DFT results

| Crystal | System | Theory | Remark | Electronic dielectric constant along a | ε$_∞$ along b | ε^∞_cc |
|---|---|---|---|---|---|---|
| perovskite-structured SrTiO$_3$ | coherently strained (111) film, biaxial ε$_∥$ = -0.5%, P$\bar{1}$ symmetry, referred to pseudocubic axes with c ≥ b ≥ a | PBEsol on r2SCAN+rVV10 geometries | this method missed its lab check; its symmetry isn't settled | 6.31 | 6.33 | 6.34 |
| perovskite BaTiO3 with 1 Al for Ti and 1 Ta for Ti in 8 formula units | lowest arrangement found, stress-free, space group Cm, pseudocubic axes a ≤ b ≤ c | PBEsol on r2SCAN+rVV10 geometries | this method missed its lab check | 5.77 | 5.77 | 5.69 |